DFT results

LDA run on cubic Mn5Ge3 (Im-3m, No. 229) (remark: doubtful: it includes the strain energy of another functional's geometry) finished: ΔEf = 0.0 eV per atom
r²SCAN+SOC run on tetragonal Cr2WV (P4/mmm, No. 123), neutral vanadium monovacancy (v_V), 32-atom cell, from the pure elements finished: E_f = 4.8 eV
HSEsol run on NbFeNi2 (I4/mmm), (100) surface, 9.0 Å film finished: theoretical electronic band gap = 0.0 eV
HSE06 run on Mg9In4 (I4/m), Au substituting for Mg (site 3 of 3), 1 in 27 finished: ΔE_sub = -0.6 eV
HSE06 run on Al2O3 (P63/mmc), (10-10) surface, 5.2 Å film finished: ionization potential = 7.6 eV
MACE-MPA-0 (machine-learned potential) run on tetragonal Bi2PtRuTi2 (I-42d, No. 122) finished: shear modulus (VRH average) = 19.84 GPa, Hill Young's modulus EH = 56.36 GPa, elastic tensor component C11 = 169.7 GPa, elastic tensor component C12 = 96.23 GPa, elastic tensor component C13 = 92.54 GPa, elastic tensor component C33 = 161.7 GPa
r²SCAN run on orthorhombic SnPb4S4Se(010) slab (Imm2, No. 44), 8.9 Å film finished: conduction band minimum below the vacuum level = 3.4 eV
MACE-MPA-0 (machine-learned potential) run on hexagonal Fe6Ge2P (P-62m, No. 189) finished: ΔEf = -0.2 eV per atom
rVV10+U run on triclinic Sn2Zn2Ag4S2Te5I (P1, No. 1), far pair (remark: doubtful: it includes the strain energy of another functional's geometry) finished: E_int of the pair (< 0 for attraction) = 0.091 eV
r²SCAN run on cubic Mg2C (Fm-3m, No. 225), rhodium-on-magnesium substitution (Rh_Mg), 3.85% Rh (remark: doubtful: the cell's symmetry or starting geometry may have kept it from a lower structure) finished: total magnetic moment per cell = 3 μB, maximum atom-resolved spin moment = 1.218 μB
PET-MAD-S 1.6 (machine-learned potential) run on triclinic Tl4Ag4S6TeSe (P1, No. 1) finished: volume = 27 Å3/atom
r²SCAN run on tetragonal Al5PtMg (P4/mmm, No. 123), neutral aluminum monovacancy (V_Al) (12-fold site), 28-atom cell, from the pure elements (remark: doubtful) finished: E_f = 1.6 eV